Computed values

| formula | symmetry | method | energy above hull [meV/atom] | density [g/cm³] |
|---|---|---|---|---|
| triclinic MgCo₅MnO₁₂ | No. 1 | r2SCAN+U+rVV10 | 130 | 5.01 |